murdochite-type Mg₆MnO₈
functional: r2SCAN+U
free path beyond which half of the heat is carried at 300 K by the Boltzmann equation in r2SCAN+U: 43.7 nm
share of the heat-carrying phonons' scattering that is by four-phonon collisions at 300 K by the Boltzmann equation in r2SCAN+U: 3.7 %

SrMn₂O(PO₄)₂ [C2, monoclinic]
functional: r2SCAN+U
free path beyond which half of the heat is carried at 300 K by the Boltzmann equation in r2SCAN+U: 11.4 nm
share of the heat-carrying phonons' scattering that is by four-phonon collisions at 300 K by the Boltzmann equation in r2SCAN+U: 20.5 %

FeCr₂O₄ [I4₁/amd, tetragonal]
functional: r2SCAN+U
free path beyond which half of the heat is carried at 300 K by the Boltzmann equation in r2SCAN+U: 106.7 nm
share of the heat-carrying phonons' scattering that is by four-phonon collisions at 300 K by the Boltzmann equation in r2SCAN+U: 8.2 %
rise in the lattice thermal conductivity in r2SCAN+U at 300 K with one isotope of each element: 0.67 %

rock-salt NiO
functional: r2SCAN+U
free path beyond which half of the heat is carried at 300 K by the Boltzmann equation in r2SCAN+U: 161.3 nm
share of the heat-carrying phonons' scattering that is by four-phonon collisions at 300 K by the Boltzmann equation in r2SCAN+U: 8.8 %

La₄MgMo₂O₁₂ [P1̄, triclinic]
functional: r2SCAN+U
free path beyond which half of the heat is carried at 300 K by the Boltzmann equation in r2SCAN+U: 36.1 nm
share of the heat-carrying phonons' scattering that is by four-phonon collisions at 300 K by the Boltzmann equation in r2SCAN+U: 5.9 %
share of the lattice thermal conductivity in r2SCAN+U at 300 K that is left in grains of 50 nm: 66 %

PdCrSbO₆ [P4₂nm, tetragonal]
functional: r2SCAN+U
free path beyond which half of the heat is carried at 300 K by the Boltzmann equation in r2SCAN+U: 77.1 nm
share of the heat-carrying phonons' scattering that is by four-phonon collisions at 300 K by the Boltzmann equation in r2SCAN+U: 12.0 %
rise in the lattice thermal conductivity in r2SCAN+U at 300 K with one isotope of each element: 2.1 %

ZnCrP₂O₇ [P1̄, triclinic]
functional: r2SCAN+U
free path beyond which half of the heat is carried at 300 K by the Boltzmann equation in r2SCAN+U: 9.8 nm
share of the heat-carrying phonons' scattering that is by four-phonon collisions at 300 K by the Boltzmann equation in r2SCAN+U: 19.0 %
share of the lattice thermal conductivity in r2SCAN+U at 300 K that is left in grains of 50 nm: 77 %

Li2NiO2 [P-3m1]
functional: r2SCAN+U
free path beyond which half of the heat is carried at 300 K by the Boltzmann equation in r2SCAN+U: 32.2 nm
share of the heat-carrying phonons' scattering that is by four-phonon collisions at 300 K by the Boltzmann equation in r2SCAN+U: 5.7 %

CuGaF₆ [R3̄, rhombohedral]
functional: r2SCAN+U
free path beyond which half of the heat is carried at 300 K by the Boltzmann equation in r2SCAN+U: 32.1 nm
share of the heat-carrying phonons' scattering that is by four-phonon collisions at 300 K by the Boltzmann equation in r2SCAN+U: 6.0 %

Mg₃NiO₄ [Pm3̄m, cubic]
functional: r2SCAN+U
free path beyond which half of the heat is carried at 300 K by the Boltzmann equation in r2SCAN+U: 197.4 nm
share of the heat-carrying phonons' scattering that is by four-phonon collisions at 300 K by the Boltzmann equation in r2SCAN+U: 5.8 %

MgMo₂O₄ [Fd3̄m, cubic]
functional: r2SCAN+U
free path beyond which half of the heat is carried at 300 K by the Boltzmann equation in r2SCAN+U: 163.5 nm
share of the heat-carrying phonons' scattering that is by four-phonon collisions at 300 K by the Boltzmann equation in r2SCAN+U: 21.0 %
share of the lattice thermal conductivity in r2SCAN+U at 300 K that is left in grains of 50 nm: 31.2 %

CuMg(SO₄)₂ [P2₁/c, monoclinic]
functional: r2SCAN+U
free path beyond which half of the heat is carried at 300 K by the Boltzmann equation in r2SCAN+U: 20.4 nm
share of the heat-carrying phonons' scattering that is by four-phonon collisions at 300 K by the Boltzmann equation in r2SCAN+U: 16.8 %

GeVO₄ [I4₁md, tetragonal]
functional: r2SCAN+U
free path beyond which half of the heat is carried at 300 K by the Boltzmann equation in r2SCAN+U: 48.5 nm
share of the heat-carrying phonons' scattering that is by four-phonon collisions at 300 K by the Boltzmann equation in r2SCAN+U: 3.9 %

SrCo2(AsO4)2 [P-1]
functional: r2SCAN+U
free path beyond which half of the heat is carried at 300 K by the Boltzmann equation in r2SCAN+U: 10.0 nm
share of the heat-carrying phonons' scattering that is by four-phonon collisions at 300 K by the Boltzmann equation in r2SCAN+U: 22.9 %
rise in the lattice thermal conductivity in r2SCAN+U at 300 K with one isotope of each element: 0.11 %

MoP₂O₇ [C2, monoclinic]
functional: r2SCAN+U
free path beyond which half of the heat is carried at 300 K by the Boltzmann equation in r2SCAN+U: 44.9 nm
share of the heat-carrying phonons' scattering that is by four-phonon collisions at 300 K by the Boltzmann equation in r2SCAN+U: 10.0 %
rise in the lattice thermal conductivity in r2SCAN+U at 300 K with one isotope of each element: 0.7 %

double perovskite Sr₂CuTeO₆
functional: r2SCAN+U
free path beyond which half of the heat is carried at 300 K by the Boltzmann equation in r2SCAN+U: 11.7 nm
share of the heat-carrying phonons' scattering that is by four-phonon collisions at 300 K by the Boltzmann equation in r2SCAN+U: 13.0 %